Simulation summary

CCSD(T)//ωB97X-D3(BJ) run on the gas-phase dissociative ionization e⁻ + BCl3(NHMe2) → BCl3 + HNMe2⁺ + 2 e⁻ (remark: not checked against measurements) finished: minimum energy thermochemically required for the reaction at 0 K = 9.73 eV
DFT (PBEsol) run on monoclinic (P21/c) Hf0.5Zr0.5O2 with P on 12.5% of the cation sites and compensating vacancies on 3.12% of the cation sites, stress-free, one quasi-random Zr14Hf13P4O64 cell (remark: not checked against measurements) finished: ε∞ (mean) = 4.84
r2SCAN+rVV10 run on amorphous Si3N4 with surface densities of 4.3 NH2 and 4.3 NH per nm², reaction N-H* + HfCl4 → N-HfCl3* + HCl at a full inhibitor layer of butyltrihydroxysilane (bound by Si(nBu)(OH)3 + NH2* → SiC4H11O3* + NH3; 3.4 per nm²), 1.16 nm² cell (remark: not checked against measurements; its edge-sharing tetrahedra may be unusually reactive; one patch of a glass that a learned potential made; the separated products may be too high; the slab has a lower form) finished: reaction energy to the fully separated products, referenced to the separated reactants = 0.92 eV
DFT (r2SCAN) run on amorphous mixed oxide of indium, gallium and zinc in the atomic proportions 1:1:4, O atom (bonded to 2 Ga and 2 Zn; to 2 Ga and 1 Zn without the defect; 3.41 Å from the defect) at an O vacancy holding two H (charge 0; as two H on metals; the missing O was bonded to 2 Ga and 1 Zn; nearest metals Zn at 1.9 Å, Ga at 1.9 Å, Ga at 2.1 Å, Ga at 3.0 Å and Ga at 3.1 Å) (remark: such values missed their lab check; a learned potential made the glass; includes a lasting rearrangement of the glass) finished: ¹⁷O quadrupolar coupling constant C_Q = -3.50 MHz, electric-field-gradient (EFG) asymmetry η = 0.38
LAK on r2SCAN geometries run on amorphous InGaZnO4 of low density (5.24 g/cm³), In atom (neighbours O at 2.00, 2.06, 2.11 and 2.14 Å; nearest metal Zn at 2.91 Å; 2.48 Å from the defect) at an O vacancy (charge +1; the missing O was bonded to 2 In and 1 Zn; nearest metals Zn at 1.9 Å, In at 2.3 Å, In at 2.5 Å, Ga at 3.1 Å and Ga at 3.8 Å) (remark: a learned potential made the glass; this form is never the stable one in HSE06) finished: s-like net spin within the atom's PAW radius = 0.002 electrons, p-orbital spin population in the atom's PAW sphere = -0.001 electrons, local d spin magnetization in the PAW sphere = 0.002 electrons
transition-state theory on PBE0-D3(BJ) with Lindemann falloff run on gas-phase reaction Al(Me-amd)I2 → Al(CH3)I2 + CH3NCNCH3, Me-amd: N,N'-dimethylacetamidinate (remark: the same calculation in ωB97M-V missed its lab check on main-group rates; the saddle lies below the separated products; a bond opens before this saddle, over an unknown barrier) finished: log10 of the upper-bound first-order rate constant (s⁻¹) at 300 °C under 100 Pa of N2 = -9.5
DD-PBE0 on HSE06 geometries run on GaN, antimony-for-nitrogen substitution, charge +1, spin 1/2, about C1 symmetry, nucleus: Ga with 4 N at 1.92 to 1.96 Å, 5.01 Å from the atom with the most spin (remark: the isotropic part lacks core polarization) finished: gallium-69 contact hyperfine constant = 13.4 MHz, ⁶⁹Ga anisotropic hyperfine parameter b (A∥ = a + 2b) = 4.23 MHz
transition-state theory on optB88-vdW//r2SCAN+rVV10 (no better than guessing on published processes) run on bare TiN(100) vs. amorphous SiO2 (4.1 OH nm⁻²), initial uptake of (cyclopentadienyl)indium after the inhibitor (dimethylamino)trimethylsilane (100 Pa; a full layer wherever it stays), precursor at 10 Pa (remark: r2SCAN+rVV10 missed its lab check on sticking probabilities; first steps on ideal surfaces, not a film's selectivity; one patch of a glass that a learned potential made; the limits are for a further step that takes 1 s or no time; the reference surface relaxed to a lower form; the slab has a lower form; this approach missed its lab check on selectivity; uptake on SiO2 may be too high; uptake on TiN(100) may be too low) finished: lower bound of log10 of the TiN(100)-to-SiO2 uptake-rate ratio at 150 °C = 10.6, lower bound of log10 of the TiN(100)-to-SiO2 uptake-rate ratio at 250 °C = 6.1, upper limit of log10 of the uptake rate on TiN(100) over that on SiO2 at 150 °C = 13.7, upper limit of log10 of the uptake rate on TiN(100) over that on SiO2 at 250 °C = 11.1
DFT (r2SCAN) run on orthorhombic HfZrO4 in Cmmm, orthorhombic, arsenic interstitial defect finished: nearest-neighbour As–O distance, charge state +5 = 1.79 Å, nearest-neighbour As–O distance, charge state -1 = 2.05 Å, nearest-neighbour As–Hf distance, charge state -3 = 2.56 Å, nearest-neighbour As–Hf distance, charge state -4 = 2.55 Å, nearest-neighbour As–Hf distance, charge state -5 = 2.52 Å
optB88-vdW//r2SCAN+rVV10 run on clean Ru(0001), inhibitor layer of pivalic acid (bound by tBuCOOH → C5H9O2* + ½ H2), 1.57 nm² cell (remark: r2SCAN+rVV10 missed its lab check on layers' densities and losses) finished: reaction energy per newly adsorbed molecule as the surface density rises from 3.8 to 4.4 molecules/nm² = 0.14 eV
RPBE//rev-vdW-DF2 run on c-[CCH2CH2CHCHCH2CHCH]* + O* → c-[CCCH2CH2CHCHCH2CH]* + OH* on Rh(211) (remark: not checked against measurements) finished: energy change of the surface reaction, each species adsorbed on its own = -0.08 eV
LAK ΔSCF on r2SCAN geometries run on W(001)/orthorhombic Hf0.5Zr0.5O2/W(001) stack, O atom (bonded to 1 Zr at 1.90 Å and 1 W at 1.91 Å with an angle of 142°; 1.7 Å into the orthorhombic Hf0.5Zr0.5O2 from the electrode's outer plane that the polarization points away from) in a stack (remark: atoms' shifts narrowly missed their lab check; one small model of the interface; the shift's zero is unsure by a few tenths of an eV) finished: ΔEB(O 1s) relative to the average at 3–5.5 Å from the metal in orthorhombic Hf0.5Zr0.5O2 = -0.25 eV
PBEsol ΔSCF on r2SCAN+rVV10 geometries run on amorphous HfO2 with 6.7 OH groups/nm², F atom (bonded to Hf of the surface; accepting an H bond from O) of reacted HF (split into F (on Hf) and H (on O)), coverage 0.84 per nm² (remark: its lab check passed, but had no case like this; one small patch, and a learned potential made the glass; other products may be lower) finished: EB(F 1s) (adsorbate-free surface E_vac = 0, calibrated to one experimental line) = 688.76 eV
TASK run on oxygen-vacancy–nitrogen complex near the interface of an amorphous HfO2 film on amorphous InGaZn4O7, 0.2 Å into the amorphous HfO2 from interface 1 (remark: one site in one model; shallow levels aren't counted; includes a wider rearrangement of the stack) finished: q(EF = E_VBM), a-InGaZn4O7 = 3 e, q(EF = E_CBM), a-InGaZn4O7 = -1 e
HSE06 (relaxed in HSE06) run on F on O's site in amorphous In-Ga oxide (In:Ga = 1:1), at an O site originally bonded to Ga at 1.98 Å, Ga at 2.04 Å, In at 2.16 Å, In at 2.54 Å (remark: a learned potential made the glass; not checked against measurements; one site in one model) finished: ΔE_rxn of O vacancy filling (½F2 reference, charge 0 → +1, EF = EC, negative when favored) = -4.80 eV, ΔE_rxn of O vacancy filling (½F2 reference, charge +2 → +1, EF = EC, negative when favored) = -5.10 eV
scalar-relativistic r2SCAN run on an isolated pair of neutral Zn and Sn atoms, lowest electronic state found, relative to the separate atoms (remark: not checked against measurements) finished: interaction energy at a separation of 0.7 Å = 695.7 eV, interaction energy at a separation of 0.8 Å = 428.6 eV, interaction energy at a separation of 0.9 Å = 270.4 eV, interaction energy at a separation of 1 Å = 168.7 eV, interaction energy at a separation of 1.1 Å = 105.1 eV, interaction energy at a separation of 1.2 Å = 66.19 eV
optB88-vdW//r2SCAN+rVV10 run on clean W(110), reaction Mo(CO)6 → Mo(CO)5* + CO* at a full inhibitor layer of benzenethiol (bound by PhSH → C6H5* + S* + ½ H2; 2.0 per nm²), 1.48 nm² cell (remark: not checked against measurements) finished: apparent barrier (transition state vs. separated reactants) = 0.51 eV, activation energy Ea referenced to the adsorbed state = 1.15 eV, change in transition-state energy on inhibition, inhibited minus uninhibited, most favourable site on each surface = 5.01 eV, reaction energy to the adsorbed products, relative to the separated reactants = -1.41 eV
PBE0-D3(BJ)//ωB97X-D3(BJ) run on gaseous GaMe2(CH2tBu), name: dimethyl(neopentyl)gallium finished: vertical IE = 8.74 eV
PBEsol ΔSCF on r2SCAN+rVV10 geometries run on clean rutile TiO2(110), C atom (in C3H9Si; bonded to 3 H and Si; C-Si 1.87 Å) of the adsorbed product of the step SiMe3(NMe2) → SiMe3* + NMe2*, coverage 0.87 per nm² (remark: its lab check passed, but had no case like this; the product may have lower forms) finished: EB(C 1s) (adsorbate-free surface E_vac = 0, calibrated to one experimental line) = 289.75 eV
ωB97M-V//ωB97X-D3(BJ) run on gas-phase fragmentation of precursor ion IrCl(OH)⁺ to product ion IrCl⁺ and neutral OH (remark: not checked against measurements; a ground state's spin is unsure; spin-contaminated) finished: D(0 K) = 3.30 eV
RPBE-D3//r2SCAN+rVV10 run on Al(NMe2)3 adsorbed on α-quartz SiO2(0001) with 9.7 geminal silanols per nm², coverage 0.70 per nm², intact (remark: the same calculation in r2SCAN+rVV10 missed its lab check; counts from the monomer, though the vapour can be largely dimers; at best metastable, as a reacted form is lower in r2SCAN+rVV10) finished: ΔE_ads (negative means binding) = -0.36 eV
HSE06 on r2SCAN+rVV10 geometries run on freestanding (010)-oriented monoclinic ZrO2 (P21/c) thin film with a thickness of 6 cation layers, 1×2 cell, bare (remark: not checked against measurements; the k-mesh can miss a band edge) finished: ionisation energy (mean of both faces) = 8.93 eV, electron affinity referenced to the mean vacuum level of the two surfaces = 3.80 eV, computed bandgap energy (counting any surface states) = 5.13 eV
HSE06 (partly with r2SCAN force constants) + T-matrix and Boltzmann transport run on cubic C in Fd-3m, cubic, fluorine on a lattice site, charge +2, 1 unpaired electron, no free-carrier scattering (remark: the same calculation in r2SCAN missed its lab check on dopants that give free carriers; leaves out scattering by the defect's spin or reorientation; rough, as it's largely extrapolated to long waves; from a small supercell, whose images affect the defect strongly) finished: lattice thermal conductivity at 300 K for a defect concentration of 1 × 10²¹ cm⁻³ = 221 W/m·K
RPBE ΔSCF on r2SCAN+rVV10 geometries run on clean Al(111), O atom (in CO; bonded to C) of the adsorbed product of the step Mo(CO)6 → Mo(CO)5* + CO*, coverage 0.91 per nm² (remark: its lab check passed, but had no case like this; the product may have lower forms) finished: binding energy of the O 1s photoemission line (zero at the Fermi level, calibrated using one measured line) = 532.58 eV